Computed values

Compound, System, Functional, Remark, SD over atoms of the O 1s chemical shift (initial state) [eV], Most negative deviation of the initial-state oxygen 1s binding energy from its mean [eV], Highest O 1s binding energy shift from the atoms' average in the initial-state approximation [eV]
amorphous indium-gallium oxide (1:2 In:Ga), "108 O atoms, pristine, quenched model 5", r2SCAN, not checked against measurements; a learned potential made the glass, 0.32, -0.89, 0.81
amorphous indium-gallium oxide (2:1 In:Ga), "108 O atoms, pristine, quenched model 8", r2SCAN, not checked against measurements; a learned potential made the glass, 0.32, -0.76, 0.80